DFT results

Formula; Symmetry; Method; Computed band-gap energy [eV]
Sr2MgAu; R3m; r2SCAN; 0.0
Cu3TeS3F; R3m, #160; r2SCAN; 0.6
VCrAlC; P-6m2, #187; r2SCAN; 0.0
CaPdO3; Pnma; HSE06; 1.6
Sr2Pt3AgGe4; P-4m2, #115; r2SCAN; 0.0
Rb3GdV2O8; P-3m1, #164; HSE06; 4.9
CsRh(SO4)2; P-3; HSE06; 4.0
Na2BiCuF8; P-1, #2; HSE06; 1.3
NaCr2PaO8; I-4m2, #119; HSE06; 2.4
BaRhS2; Cmcm, #63; HSE06; 0.0
Au4AtCl3; Cmm2; HSE06; 2.1
C10H5F5Fe; P2_1/m, #11; r2SCAN+rVV10; 3.2
BiCu3Se3; R-3; HSE06; 1.3
Sb2TeI; R-3m, #166; HSE06; 0.5
FeCr2IrO8; Cmmm; HSE06; 0.0
PbZnCl4; I41/amd; HSE06; 5.0
Pb3MgBr8; R-3m, #166; HSE06; 3.7
Ba4FeTa10O30; Imm2, #44; HSE06; 2.6
LaGdH2I4; P-6m2; HSE06; 3.7
Ni2Pt6Sn; C2/m; HSE06; 0.0
NaSnSbTe3; P3m1, #156; HSE06; 0.8
Na4AgAt5; R-3m; HSE06; 2.6
CuHg2NiF8; P-1, #2; HSE06; 3.2
Na3Co5O10; Cm, #8; HSE06; 2.7
Na2HPO4·H2O; P-1, #2; HSE06; 6.8
KOsBr6; C2/c, #15; HSE06; 1.6
Y5TaN6; C2/m, #12; r2SCAN; 0.0
Ba3In2MoO9; Immm, #71; r2SCAN; 2.0
Na3Eu(PO4)2; C2/m, #12; r2SCAN; 0.6
Rb4MgH6; P4/mnc, #128; r2SCAN; 2.6
K2Re3Se6; C2/c, #15; HSE06; 1.9
ThAu2P2; P-3m1, #164; HSE06; 0.5